Simulation summary

Within hybrid DFT (HSE06), a Sn_In center in monoclinic Y2ScInN4 (C2/m) (sublattice concentration 1/4) is found to have a ΔE_sub of 1.22 eV.
Within EV93, a neutral H interstitial in Cs2PbCl2At2 (I4/mmm) (35-atom cell) is found to have a theoretical largest energy gap near the Fermi level of 1.771 eV and a theoretical energy separation between the highest filled and lowest empty states of 1.771 eV.
cubic TiRuCoAl(110) surface (F-43m) (film thickness 6.3 Å) was studied in SevenNet-0 (machine-learned potential), where its surface energy equals 1.93 J/m².
Within hybrid DFT (HSE06), monoclinic YSc5P6(010) surface (C2/m) (film thickness 5.6 Å) (remark: doubtful) is found to have an E_vac − E_CBM of 4.26 eV.